Compound & Symmetry & Method & Remark & Enthalpy of formation [eV per atom] & expt. \\
\hline
GeSiC & P3m1 & DFT (PBE) & doubtful: it includes the strain energy of another functional's geometry & 1.18 & - \\
HfCrTiN3 & Imm2 & DFT (PBEsol) & - & -1.48 & - \\
Cr$_2$OSBr$_2$ & Pmm2 & r2SCAN+rVV10 & - & -1.34 & - \\
PtNiSn$_2$ & P$\bar{3}$m1 & optB86b-vdW & - & -0.47 & - \\
copper monoselenide (CuSe) & P6$_3$mc & DFT (LDA) & - & -0.09 & CuSe (P63/mmc): formation enthalpy = -39.5 kJ/mol (298 K) \\
Mg$_5$HgSTe$_5$ & Cm & DFT (PBE) & doubtful: it includes the strain energy of another functional's geometry & -0.82 & - \\
ordered Ge$_{0.5}$Si$_{0.5}$O$_2$ & C2/m & DFT (PBEsol) & - & -2.26 & - \\
ordered Sn$_{0.4}$Si$_{0.6}$C & R3m & TPSS & doubtful: it includes the strain energy of another functional's geometry & 0.22 & - \\